Calculated properties

Crystal & Space group & System & Method & Remark & Result \\
\hline
substitutional fluorine impurity (F_O) in amorphous In-Ga-Zn-O of composition In:Ga:Zn = 1:1:2 & - & O site, first coordination shell in the undefected structure: 2 Ga (1.84, 1.88 Å) + 1 Zn (1.97 Å) & DD-PBE0 & a learned potential made the glass; not checked against measurements; one site in one model; includes a lasting rearrangement of the glass & Fermi level, counted upwards from the conduction band minimum, at which the ion takes two electrons and parts into a neutral O vacancy and a distant ion (charge +1) 0.19 eV \\
MoCo$_2$B$_4$ & Immm & monocrystalline with (011) top facet, current flow along [100], zero surface specularity & r²SCAN + a Boltzmann size-effect model & not checked against measurements; its bulk resistivity comes from a calculation that missed its lab check & 295 K resistivity of a 5 nm-thick film 25.3 uOhm cm; 295 K resistivity of a 10 nm-thick film 18.1 uOhm cm; 295 K resistivity of a 20 nm-thick film 14.2 uOhm cm \\
an O vacancy near the interface of amorphous Al2O3 on ZnO(11-20) & - & 5.3 Å into the amorphous Al2O3 from interface 1, total charge +2, reaction: H in the O vacancy + H on a nearby anion → the vacancy + H2 & r²SCAN + harmonic transition-state theory & one path at one site in one model; the reactants have a lower arrangement; only H's modes are counted, with one too many at the saddle; no tunnelling; not checked against measurements & H/D KIE for the forward step at 125 °C 1.5; H/D KIE for the forward step at 400 °C 1.2 \\
O-deficient, Pr-doped monoclinic Hf$_{0.5}$Zr$_{0.5}$O$_2$ (P21/c), 12.5% of cation sites holding Pr and 3.12% of O sites empty for charge neutrality & - & no applied stress, one SQS realization with cell contents Hf$_{14}$Zr$_{14}$Pr$_4$O$_{62}$ & r²SCAN+rVV10 & - & β 98.5 degrees; cell volume normalized per cation site 35.82 Å3 \\
Si2CN4 & Aea2 & Ta on C's site, with chemical potentials relative to the elements of -3.38 eV for Ta and 0 eV for C & r²SCAN with HSE06 band edges & the host itself is unstable; the chemical potentials are unsure; not converged with the cell's size; not checked against measurements & formation energy E$_f$ of the defect with charge +2 for a Fermi level at the top of the valence band 0.87 eV; formation energy E$_f$ of the defect with charge +1 for a Fermi level at the top of the valence band 1.67 eV; formation energy E$_f$ of the defect with charge 0 for a Fermi level at the top of the valence band 4.83 eV; formation energy E$_f$ of the defect with charge -1 for a Fermi level at the top of the valence band 8.09 eV; formation energy E$_f$ of the defect with charge -2 for a Fermi level at the top of the valence band 12.42 eV; formation energy (E$_F$ = E$_g$/2) 4.56 eV \\
ordered In$_{0.25}$Al$_{0.75}$P & P$\bar{4}$3m & Co at the In position, ordered phase of the alloy & r²SCAN & this charge state isn't settled & distance between Co and its nearest neighbor P in the 0 charge state 2.29 Å; magnitude of the Co displacement from its lattice site for defect charge 0 0.01 Å \\
initially bare Pd(111), after adsorbing 7.6 Cl per nm² & - & reaction Cl(g) → Cl(surface), 0.79 nm² cell & RPBE//r²SCAN+rVV10 & r2SCAN+rVV10 missed its lab check; its electronic state is in doubt; r2SCAN+rVV10's magnetism here may be an artefact & coverage-averaged reaction energy, 0 → this coverage -2.18 eV \\
Sn at the coincidence interface of W(001) with TiN(001) & - & one solute atom per 0.80 nm², matched at 8:9 surface cells, rotated by 45°, TiN strained by -0.2% and -0.2% & PBEsol & the same calculation in r2SCAN missed its lab check; an idealized interface, with no sites tried inside the TiN & Rice-Wang change in cleavage work per impurity atom (negative when embrittling), impurity left on the TiN side of the cleaved interface 0.78 eV \\
amorphous In-Ga-Zn-O (In:Ga:Zn = 1:3:6) & - & O atom (bonded to 1 Ga and 2 Zn at 1.90 to 2.01 Å), no defects, quench #6 & r²SCAN & such values missed their lab check; a learned potential made the glass & ¹⁷O quadrupolar coupling constant C_Q 5.01 MHz; η$_Q$ 0.61 \\
Ga-Zn-O in the amorphous phase (Ga:Zn at. ratio 1:2) & - & Ga atom (bonded to 4 O; 2.71 Å from the defect) at interstitial H (charge -1; as H on metal; nearest metals Zn at 1.7 Å, Zn at 1.7 Å, Zn at 2.6 Å, Ga at 2.7 Å and Zn at 2.7 Å) & r²SCAN & such values missed their lab check; a learned potential made the glass; usually not the lowest form at this charge & ⁷¹Ga quadrupolar coupling constant C_Q 16.4 MHz; η$_Q$ 0.19 \\
amorphous SiO2 with 4.1 OH per nm² & - & band of the bend of OH bonded to Si (mixed with the motion of the slab's own bonds; the lower in wavenumber of 2 such; one mode per cell) at the reacting site before the step O-H* + SiMe3Cl → O-SiMe2Cl* + CH4, 1.5 nm² cell & rev-vdW-DF2 & not checked against measurements; one small patch, and a learned potential made the glass; less sure, as it couples to atoms that were held & IR intensity per cell with the field normal to the surface 20 km/mol \\
Pt interstitial in a-W$_{39}$Si$_{23}$N$_{38}$ & - & inserted into the largest voids, then relaxed, average over sites & r²SCAN & a learned potential made the glass & q$_{Bader}$(Pt) at the lowest-barrier saddle point -0.74 e; V$_{Bader}$(Pt) at the lowest-barrier saddle point 21.4 Å3; Pt magnetic moment at the saddle point of the easiest hop 0 μB; NN distance of Pt (saddle point, lowest-barrier hop) 2.15 Å \\
Mo2N & I41/amd & interstitial Sb & RPBE on r²SCAN geometries & not checked against measurements; the host's order may not be its lowest; the perfect host can distort, which makes this less sure & heat of solution of Sb from bulk antimony 6.86 eV \\
the reaction N2H4* + F* → NH2NH* + HF* on Mo(321) precovered with 10.8 F per nm² & - & 1.11 nm² cell & harmonic transition-state theory on rev-vdW-DF2 & this method missed its lab check on clean surfaces' barriers & log10 of the backward rate constant in site⁻¹ s⁻¹ at 300 °C and unit coverages 7.5 \\
substitutional Zn on an Al site near the amorphous Al$_2$O$_3$/amorphous InGa$_3$Zn$_2$O$_8$ interface & - & 0.2 Å from interface 2 in a-Al$_2$O$_3$, coordinated by 4 O & HSE06 & one site in one model; shallow levels aren't counted & thermodynamically stable charge state with E$_F$ at the valence band maximum of amorphous InGa$_3$Zn$_2$O$_8$ 1 e; thermodynamically stable charge state for E$_F$ at the a-InGa$_3$Zn$_2$O$_8$ CBM -1 e \\
A-type La$_2$O$_3$ & - & Y at the La position neighboring Sr at the La position, charge 0, spin 1/2, about C1 symmetry, nucleus: La with 7 O at 2.32 to 2.79 Å, 4.77 Å from the atom with the most spin & PBEsol on HSE06 geometries & a lower, rearranged state exists & N↑ − N↓ in the atom's Voronoi cell 0.003 electrons \\